Simulation summary

- Nb4WMo5 (P4/mmm), (110) surface, 4.5 Å film: r2SCAN+SOC (remark: doubtful) density of states within about 0.2 eV of the Fermi energy 1.393 states/eV per atom
- (100) Pt$_{4}$Cu$_{3}$Al surface (No. 12), 7.9 Å thick layer: DFT (PBEsol) (remark: doubtful) density of states within about 0.2 eV of the Fermi energy 0.581 states/eV per atom